alpha-alumina, lanthanum incorporated on the aluminum sublattice, charge +2, spin 1, about C1 symmetry, nucleus: O with 3 Al at 1.87 to 1.95 Å, 1 O at 2.10 Å and 1 La at 2.23 Å, 2.1 Å from the atom with the most spin by r²SCAN on HSE06 geometries → quadrupole coupling eQVzz/h of ¹⁷O -4.82 MHz, net spin on the atom (in its Voronoi cell) 0.347 electrons
low quartz (silica), aluminum–fluorine complex (Al_Si–F_O), charge -1, spin 1/2, about C1 symmetry, nucleus: O with 2 Si at 1.60 to 1.63 Å, 1.63 Å from the atom with the most spin by r²SCAN on HSE06 geometries (remark: this charge is never the stable one) → quadrupole coupling eQVzz/h of ¹⁷O -5.22 MHz, net spin on the atom (in its Voronoi cell) 0.032 electrons
monoclinic zirconia, hydrogen–oxygen complex (H_i–O_i), charge 0, spin 1/2, about C1 symmetry, nucleus: O with 3 Zr at 2.04 to 2.13 Å, 2.38 Å from the atom with the most spin by r²SCAN on HSE06 geometries (remark: this charge is never the stable one) → quadrupole coupling eQVzz/h of ¹⁷O 0.83 MHz, net spin on the atom (in its Voronoi cell) 0.081 electrons
hafnium oxide (Pca2_1), nitrogen incorporated on the oxygen sublattice, charge +2, spin 1/2, on the O site with 3 Hf at a mean 2.10 Å, about C1 symmetry, nucleus: O with 4 Hf at 2.13 to 2.28 Å, 2.49 Å from the atom with the most spin by r²SCAN on HSE06 geometries (remark: the electron may be partly the host's own) → quadrupole coupling eQVzz/h of ¹⁷O -1.48 MHz, net spin on the atom (in its Voronoi cell) 0.015 electrons
tetragonal strontium titanate (I4/mcm), vacancy–hydrogen complex (V_Sr–H_i), charge 0, spin 1/2, about C1 symmetry, nucleus: O with 2 Ti at 1.88 to 2.09 Å and 2 Sr at 2.67 to 2.68 Å, 2.66 Å from the atom with the most spin by r²SCAN on HSE06 geometries (remark: this charge is never the stable one; some of the distortion may be the host's own) → quadrupole coupling eQVzz/h of ¹⁷O -1.67 MHz, net spin on the atom (in its Voronoi cell) 0.085 electrons
sinoite (disilicon dinitride oxide), fluorine–vacancy complex (F_O–V_Si), charge -1, spin 1, about C1 symmetry, nucleus: O with 2 Si at 1.62 to 1.63 Å, 5.27 Å from the atom with the most spin by r²SCAN on HSE06 geometries → quadrupole coupling eQVzz/h of ¹⁷O -5.06 MHz, net spin on the atom (in its Voronoi cell) 0.012 electrons
rutile TiO2 (P42/mnm), Al on Ti's site, charge +1, spin 1, about Cs symmetry, nucleus: O with 2 Ti at 1.87 to 2.06 Å and 1 Al at 1.92 Å, 2.66 Å from the atom with the most spin by r²SCAN on HSE06 geometries → quadrupole coupling eQVzz/h of ¹⁷O -1.82 MHz, net spin on the atom (in its Voronoi cell) 0.074 electrons
beta-gallium oxide, gallium–oxygen divacancy (V_Ga–V_O), charge 0, spin 1/2, on the Ga site with 4 O at a mean 1.84 Å and the O site with 3 Ga at a mean 1.91 Å, about Cs symmetry, nucleus: O with 4 Ga at 1.89 to 2.14 Å, 2.71 Å from the atom with the most spin, mean of 2 alike by r²SCAN on HSE06 geometries → quadrupole coupling eQVzz/h of ¹⁷O -2.03 MHz, net spin on the atom (in its Voronoi cell) 0.027 electrons